DFT results

C6H8O4 [P1] by SCAN+rVV10 -> theoretical band gap 3.50 eV
RbO4Cl [P42/nmc] by r²SCAN+D4 -> theoretical band gap 6.29 eV
LaCoGe6 [P4/mmm] by PET-OMat-S (machine-learned potential) (remark: doubtful: the cell is unstable against strain in DFT) -> shear modulus (Hill average) 8.03 GPa, Young's modulus (Hill average) 23.26 GPa, elastic constant C11 89.07 GPa, elastic constant C12 66.29 GPa, elastic constant C13 74.10 GPa, elastic constant C33 78.51 GPa
CdPbO3 [R-3], with the lattice vectors of CdSnO3 by HSE06 -> theoretical band gap 1.53 eV
Ag2SiSe3 [P21/c] by HSE06 -> energy of formation -0.38 eV/atom
ordered Cd0.25Zn0.75S0.25Se0.75 [Cm] by PBEsol -> volume 22.9 Å³/atom
BaZn2Bi2 [P-3m1] by PET-OMAD-S (machine-learned potential) -> lowest optical phonon at the zone centre (negative if imaginary) 26.84 cm⁻¹
Cs4RbAuO2Te [P4/mmm] by PBEsol (remark: without LO-TO splitting) -> top optical phonon 576 cm-1
Ba4TiRu3O12 [R-3m] by MACE-MPA-0 (machine-learned potential) -> energy of formation -2.25 eV/atom
YSc2InC [P4/mmm] by r²SCAN-L -> density of states within about 0.2 eV of the Fermi level 0.160 states/eV per atom
TaPdCuIn [F-43m] by LDA -> density of states within about 0.2 eV of the Fermi level 0.486 states/eV per atom, mean Fermi velocity 4.439 10⁵ m/s
Nb7Ir [R-3m] by PBEsol (remark: without LO-TO splitting) -> top optical phonon 250 cm-1
Cd4In2AsPN8 [Pm] by HSE06 -> density 6.722 g/cm³, mean distance to the nearest neighbour 1.901 Å, lattice constant a 5.555 Å, lattice constant b 6.580 Å, lattice constant c 6.065 Å, β of the conventional cell 90.13 °
C16H4F6N2S2 [P-1] by r²SCAN+D3(BJ) (remark: doubtful) -> hole mass (harmonic mean over directions) 5.962 m_e
Ti3MoAl2 [Cmmm], ε_biax = +1.5% in the (100) plane by PBEsol -> theoretical band gap 0.00 eV
RbMg3CdP3 [Pmm2] by PBEsol -> shear modulus (Hill average) 16.21 GPa, Young's modulus (Hill average) 41.49 GPa, Poisson's ratio (Hill average) 0.280, longitudinal speed of sound in a polycrystal 4.102 km/s, transverse speed of sound in a polycrystal 2.268 km/s
ordered In0.6Ga0.4P [P4/mmm] by PBEsol -> energy of formation 0.08 eV/atom
NpNi2 [R-3m], [0001] axis strained uniaxially by +0.5% by PBEsol+SOC -> density of states within about 0.4 eV of the Fermi level 1.915 states/eV per atom, largest spin moment on one atom 2.838 μB, largest orbital moment on one atom, in size 2.002 μB
Au2InO4 [I41/a], on the lattice of Cu2InO4 by PBEsol (remark: doubtful: the average over energy may be far from the value at the Fermi level itself, and can even change the other way) -> density of states within about 0.4 eV of the Fermi level 0.409 states/eV per atom
C14N2H6TeSe [P1] by rVV10 (remark: doubtful: the cell isn't fully relaxed) -> energy of formation 0.06 eV/atom
U3ReO12 [Im-3m], +2.25% biaxial strain in the (110) plane, other dimensions held by LDA+U -> net moment 0.06 μB/atom
HgSnSTe [P21/m] by r²SCAN -> energy of formation -0.19 eV/atom
InGaNAs [Pm] by PET-MAD-S 1.6 (machine-learned potential) -> shear modulus (Hill average) 39.64 GPa, Young's modulus (Hill average) 103.5 GPa, Poisson's ratio (Hill average) 0.305, Vickers hardness (empirical estimate) 5.986 GPa, longitudinal speed of sound in a polycrystal 4.839 km/s, transverse speed of sound in a polycrystal 2.563 km/s
In2Cu2BiSb [P-4m2], at 1 GPa by PBEsol (remark: doubtful: the k-mesh, or the interpolation on it, may be too coarse) -> density of states within about 0.2 eV of the Fermi level 0.500 states/eV per atom